Crystal & Symmetry & System & Theory & Remark & Result \\
\hline
cubic HfN & #225 & Ti in solid solution, rich limits from the elemental reference phases or the onset of spontaneous vacancy formation, neglecting secondary compound phases & PBEsol on r²SCAN geometries & the same calculation in r2SCAN missed its lab check & equilibrium activation energy of diffusion by Hf vacancies, from its most stable site (Hf-rich) 6.20 eV; equilibrium activation energy of diffusion by Hf vacancies, from its most stable site (N-rich) 4.30 eV \\
HfC & Fm-3m & dissolved Cu, rich limits set by the pure elements or spontaneous vacancies, ignoring other compounds & RPBE on r²SCAN geometries & the same calculation in r2SCAN missed its lab check; this route is in doubt & equilibrium activation energy of diffusion by Hf vacancies, from its most stable site (Hf-rich) 13.15 eV; equilibrium activation energy of diffusion by Hf vacancies, from its most stable site (C-rich) 9.79 eV \\